Calculated properties

## monoclinic Be1 Cl4 Tl2 (P2<sub>1</sub>/m, No. 11)
r²SCAN+rVV10 results
energy above hull (E<sub>hull</sub>): 0.0 meV/atom
cohesive energy of the solid: 3.45 eV per atom
theoretical density: 5.13 g/cm³
spin-orbit-corrected formation energy per atom: -1.423 eV per atom